Simulation summary

When substitutional Ca on the Si sublattice paired with a single Si vacancy in CaSi [Cmcm, no. 63] is calculated with RPBE + transition-state theory with r2SCAN vibrations (remark: the same calculation in r2SCAN missed its lab check on diffusion in compounds; uses lower magnetic states in which it wasn't relaxed), the log10 D_d ∥ c (defect diffusivity in cm²/s, T = 300 °C) is -14.9.
We ran r2SCAN+rVV10 on Fm3̄m Al0.67Sc0.33N with oxygen on 12.5% of its anion sites and charge-compensating vacancies on 4.17% of its cation sites (0 GPa, Al30Sc16N42O6 quasirandom supercell, single configuration) and found that its CN_eff(Al) is 5.7, its mean bond length at Al sites is 2.050 Å, its CN_eff(Sc) is 5.9, its mean bond length at Sc sites is 2.151 Å, its CN_eff(N) is 5.7 and its mean bond length at N sites is 2.087 Å.
When Au2Ni4Si7 [C2/m, no. 12] (structure optimized with r2SCAN, axes chosen so that a > c > b) is calculated with LAK, the mean Fermi velocity v_F is 8.42 ×10⁵ m/s.
We ran DFT-PBEsol on interstitial tantalum (Ta(i)) diffusion in m-HfO2 (path: the lowest for long-range travel along one line, charge +2) (remark: a rival form or path lies close; the supercell may bias an open shell's anisotropy; not checked against measurements) and found that its biaxial strain sensitivity of the activation energy for migration, (001) plane, tension positive is -154 meV/% and its strain derivative of the migration barrier for uniaxial stress along [100] (tensile strain positive) is 22 meV/%.
When an O atom (of a hydroxyl; neighbours Zn at 1.98 Å (which has 4 O), In at 2.06 Å (5 O); H at 0.985 Å; 0.99 Å from the defect) at interstitial H (charge +1; as a hydroxyl; nearest metals Zn at 2.3 Å, Ga at 2.5 Å, Zn at 2.5 Å, In at 2.6 Å and Zn at 2.9 Å) in amorphous mixed oxide of indium, gallium and zinc in the atomic proportions 1:1:4 is calculated with LAK ΔSCF on r2SCAN geometries (remark: a learned potential made the glass; includes a lasting rearrangement of the glass; without the cell's charged background, about 0.2 eV higher per unit of positive charge), the O 1s core-level shift (CLS) from the mean O binding energy in the pristine film is 1.15 eV.
When a free pair of neutral hydrogen and bismuth atoms (ΔE = E_pair − ΣE_atom, lowest electronic state identified) is calculated with scalar-relativistic PBE0 (remark: not checked against measurements; lacks spin-orbit coupling, which matters here), the interaction potential at an internuclear distance of 0.5 Å is 151.5 eV, the interaction potential at an internuclear distance of 0.6 Å is 87.20 eV, the interaction potential at an internuclear distance of 0.7 Å is 52.61 eV, the interaction potential at an internuclear distance of 0.8 Å is 32.41 eV, the interaction potential at an internuclear distance of 0.9 Å is 19.83 eV and the interaction potential at an internuclear distance of 1 Å is 11.72 eV.
When an H atom (neighbours In at 1.87 Å (which has 5 O), In at 2.09 Å (4 O); nearest O at 2.65 and 2.73 Å) at an O vacancy holding one H (charge 0; as H on metal; the missing O was bonded to 1 In, 1 Ga and 1 Zn; nearest metals In at 1.9 Å, Zn at 2.0 Å, Ga at 2.3 Å, In at 2.8 Å and In at 3.5 Å) in amorphous InGaZnO4 is calculated with DFT-r2SCAN (remark: a learned potential made the glass; it may ionize in a larger cell; this form is never the stable one in HSE06), the s contribution to the local spin moment in the PAW sphere is 0.031 electrons.
When a surface Si atom (bonded to 3 Si, and to Hf of the adsorbate; 0.1 Å above the adsorbate-free surface's top heavy atom) beside the adsorbed product of the step Si-H* + HfCl4 → Si-HfCl3* + HCl on hydrogen-passivated Si(110) surface with one H per outermost Si atom (areal coverage of 0.80 per square nanometer) is calculated with r2SCAN+rVV10 (remark: the product may have lower forms), the shortest Si–Si bond length is 2.36 Å, the longest Si-Si bond distance is 2.37 Å and the silicon–hafnium bond distance to the adsorbate is 2.67 Å.